compound	case	theory	distance from K to O (the 3 nearest O) [Å]	stretching force constant between K and O (the 3 nearest O) [eV/Å²]	distance from K to O (the 4th nearest O) [Å]	stretching force constant between K and O (the 4th nearest O) [eV/Å²]
B4 ZnO	K substituting for Zn, defect charge of -1	DFT-HSE06	2.38	4.6	2.44	3.7